Computed values

| compound | case | method | remark | log10 of an upper bound on the high-pressure rate constant in s⁻¹ (200 °C) | log10 of an upper bound on the high-pressure rate constant in s⁻¹ (300 °C) | log10 of an upper bound on the high-pressure rate constant in s⁻¹ (400 °C) |
|---|---|---|---|---|---|---|
| gas-phase reaction TeMeF → TeMe + F | - | a collision-limit estimate on CCSD(T)//PBE0-D3(BJ) | not checked against measurements; spin-orbit coupling is treated only roughly | -21.5 | -14.9 | -10.3 |
| the gas-phase reaction Cu(hfac)(PH3) → Cu(hfac) + PH3 | hfac: hexafluoroacetylacetonato | a collision-limit estimate on r2SCAN-D4//PBE0-D3(BJ) | not checked against measurements | -2.8 | 0.6 | 2.9 |
| gas-phase reaction AlMeCl2(PH3) → AlMeCl2 + PH3 | - | a collision-limit estimate on r2SCAN-D4//PBE0-D3(BJ) | not checked against measurements | 10.0 | 11.2 | 12.0 |
| gas-phase reaction GeH3(NEtMe) → GeH2(NEtMe) + H | - | a collision-limit estimate on CCSD(T)//PBE0-D3(BJ) | not checked against measurements | -20.4 | -13.9 | -9.3 |
| gas-phase reaction SiH3(tBu) → SiH3 + tBu | - | a collision-limit estimate on ωB97M-V//PBE0-D3(BJ) | not checked against measurements | -17.1 | -10.8 | -6.3 |
| gas-phase reaction WCl3(NMe2)3 → WCl3(NMe2)2 + NMe2 | - | a collision-limit estimate on ωB97M-V//PBE0-D3(BJ) | not checked against measurements; unsure, as CCSD(T) disagrees | 0.4 | 3.9 | 6.3 |
| the gas-phase reaction AsMe3 → AsMe2 + Me | - | a collision-limit estimate on r2SCAN-D4//PBE0-D3(BJ) | not checked against measurements | -8.8 | -4.0 | -0.6 |
| gas-phase reaction AlCl2(OtBu) → AlCl2 + OtBu | - | a collision-limit estimate on ωB97M-V//PBE0-D3(BJ) | not checked against measurements | -33.8 | -24.4 | -17.9 |